First-principles data

Ag₂InGaTeSe₃ (#1) was studied in r2SCAN meta-GGA, where its mean electron mass equals 0.08 m_e.
ScPOTeSe2 (P1) was studied in HSE06 hybrid DFT, where its mean electron mass equals 0.91 m_e.
Pb5SSeTe3 (R3m) was studied in HSE06 hybrid DFT, where its mean electron mass equals 0.15 m_e.
Within HSE06 hybrid DFT, YVN₂ (#194) (remark: doubtful: the gap is so narrow that the bands may be inverted) is found to have a mean electron mass of 0.33 m_e.
Within GGA-PBEsol, Ga4AlP2As3 (R3m) is found to have a mean electron mass of 0.07 m_e.
Within mTASK, BaInSnH (P3m1) is found to have a mean electron mass of 0.05 m_e.
Within optB88-vdW, SrGe2Se3 (P-3m1) is found to have a mean electron mass of 0.19 m_e.
NaLa₂CsTe₄ (#10) was studied in r2SCAN meta-GGA (remark: doubtful), where its mean electron mass equals 0.58 m_e.
Within GGA-PBEsol, Cd₂Si₃GeO₁₀ (#2) is found to have a mean electron mass of 0.34 m_e.
Within HSE06+D3(BJ), HfSn₂S₄Se₂ (#8) is found to have a mean electron mass of 0.66 m_e.
Within HLE16, SrBeAsH (#156) is found to have a mean electron mass of 0.64 m_e.
Within GGA-PBEsol, Mg2Sb2S4BrCl (Cm) is found to have a mean electron mass of 0.40 m_e.